First-principles data

At the PBEsol level, a (1 1 0) slab of CsRbAu$_{2}$ (Amm2, No. 38) (film 12.1 angstroms in thickness) shows a surface energy of 0.20 J/m².

According to PET-OMat-S (machine-learned potential), neutral C at an interstitial site in Ag$_{2}$In (Pnma, No. 62) (24-atom simulation cell, Ag-rich chemical potentials) has a formation energy of 3.49 eV.

According to mBEEF, a (1 1 0) slab of L21 YPd$_{2}$Sn (film 4.7 angstroms in thickness) (remark: doubtful) has a density of states within about 0.2 eV of the Fermi level of 0.530 states/eV per atom.

According to r2SCAN, a Si dopant on a Ga site in V$_{3}$Ga$_{2}$C (P4$_{1}$32, No. 213) (sublattice concentration 1/8) has a substitution energy of 0.02 eV.